{"compound": "orthorhombic IrZn2BiO8", "space_group": "Cmmm, No. 65", "method": "DFT-HSE06", "calculated Eg^dir [eV]": 0.88, "calculated band gap including spin-orbit coupling [eV]": 0.42, "calculated smallest direct gap including spin–orbit coupling (SOC) [eV]": 0.88}
{"compound": "tetragonal Ga2MgY", "space_group": "P4/mmm, No. 123", "method": "DFT-r2SCAN", "remark": "metallic, and in good metals electrons carry most of the heat", "bulk/shear modulus ratio": 1.23, "longitudinal sound velocity [km s⁻¹]": 5.16, "shear wave velocity [km s⁻¹]": 3.22, "mean sound velocity vm [km s⁻¹]": 3.55, "Debye temperature [K]": 388, "minimum lattice thermal conductivity κ_min [W m⁻¹ K⁻¹]": 0.87}